First-principles data

With r²SCAN+rVV10, we obtain for Au(110) [Fm-3m]/CaSnO3(001) [Pnma] (remark: this method failed a lab check: work of separation) a work of separation of 1.18 J/m². Calculations on the magnesium indium fluoride MgIn2F4 [#135] with r²SCAN+rVV10 yield a volume of 17.0 Å³ per atom. With r²SCAN+rVV10, we obtain for Ge(110) [Fd-3m]/PbZrO3(001) [Pbam] a work of separation of 0.853 J/m², a shortest distance across of 1.88 Å and an interface dipole of 1.62 eV. With r²SCAN+rVV10, we obtain for HfRu(100) [Pm-3m]/MgO(100) [Fm-3m] a shortest distance across of 2.36 Å and an interface dipole of 1.34 eV. With r²SCAN+rVV10 with HSE06 band edges, we obtain for F-43m AlP(100) on C2221 BaNb2O6(021) a valence offset (film less substrate) of 3.08 eV and a conduction offset (film less substrate) of 1.01 eV. With r²SCAN+rVV10 with HSE06 band edges, we obtain for 1L-Sb2Te3 on an Y(0001) electrode (remark: the sheet didn't stay whole; this method failed a lab check: a barrier's change between two contacts, against spectra) an electron barrier of 0.0997 eV and a hole barrier of 0.634 eV. Calculations on the Gd2O3(110) [Ia-3]/Si3Ge(112) [P-4m2] [diamond structure (110)] interface with r²SCAN+rVV10 with HSE06 band edges (remark: 4f levels left out) yield a valence offset (film less substrate) of -3.74 eV and a conduction offset (film less substrate) of 0.823 eV. With r²SCAN+rVV10 with HSE06 band edges, we obtain for a NbGe2(10-10) [P6_222]/AlP(110) [F-43m] stack (remark: this method failed a lab check: a barrier's change between two metals on one substrate) an electron barrier of 0.759 eV and a hole barrier of 1.51 eV.